We ran PBE+D3(BJ) on a C_{N} center (next to 1 Al and 3 Ga) in ordered Ga₀.₅Al₀.₅N (space group P3m1, no. 156) (biaxial ε_∥ = -2% on (0001), doping level 1/18) (remark: doubtful: the moment doesn't fit the electron count, so bands are partly filled on this k-mesh) and found that its M_tot per cell is 0.778 μB and its maximum spin magnetic moment on a single atom is 0.114 μB. We ran optB88-vdW on a Sc_{Hf} center in hafnium tin sulfide (HfSnS₄) (space group P2/m, no. 10) ((100) biaxial strain ε = +1.5% ({0001} in hexagonal indices), substitution fraction 1/4) and found that its substitutional energy is 0.37 eV. When a Ga_{N}⁰ center (site 1 of 3) in gallium aluminum nitride (GaAl₅N₆) (space group P31m, no. 157) (supercell of 36 atoms) is calculated with PBE, the theoretical largest energy gap near the Fermi level is 1.746 eV and the theoretical HOMO-LUMO gap is 0.156 eV. When ordered GeS₀.₂₅Se₀.₇₅ (space group Pm, no. 6) is calculated with LDA, the directional harmonic mean hole mass ⟨1/m_h*⟩⁻¹ is 0.611 m0.